First-principles data

Calculations on a neutral indium antisite on the aluminum site (In_{Al}) (site 1 of 2) in ordered In0.4Ga0.2Al0.4P (Cm, no. 8) (30-atom cell, from the pure elements) with LAK (remark: doubtful: it includes the strain energy of another functional's geometry) yield an energy of formation of 0.65 eV.
With GGA-PBE, we obtain for neutral boron in an interstitial position (B_{i}) in delta-Pd2Al3 (30-atom cell, Al-rich) an energy of formation of 2.50 eV.